According to r2SCAN+rVV10, the (100) face of Heusler Ru<sub>2</sub>HfSn has an E<sub>surf</sub> of 2.94 J m⁻².
At the r2SCAN meta-GGA level, the (121) face of hafnium(IV) nitride in P2/c, monoclinic shows an E<sub>surf</sub> of 1.35 J m⁻².
At the r2SCAN+rVV10 level, the (010) face of Pb<sub>11</sub>GdSbTe<sub>17</sub> in P1, triclinic shows an E<sub>surf</sub> of 0.37 J m⁻².
According to r2SCAN meta-GGA, the (011) surface of MgZnSnIrSbO8 in P212121 (remark: perhaps lowered by a distortion) has an E<sub>surf</sub> of 1.33 J m⁻².
At the r2SCAN meta-GGA level, the (001) surface of NaBa5GeBiO2 in Pnnm (remark: may be polar) shows an E<sub>surf</sub> of 0.59 J m⁻².
At the DFT (PBEsol) level, the (110) surface of LiRuAl2 in Fm-3m shows an E<sub>surf</sub> of 1.56 J m⁻².
At the r2SCAN meta-GGA level, the (0001) face of Ti<sub>4</sub>V<sub>2</sub>O<sub>9</sub> in P-3c1, trigonal shows an E<sub>surf</sub> of 1.47 J m⁻².
According to r2SCAN meta-GGA, the (010) face of Rh<sub>11</sub>PdIn<sub>20</sub>Ga<sub>4</sub>Te<sub>4</sub> in Amm2, orthorhombic has an E<sub>surf</sub> of 0.99 J m⁻².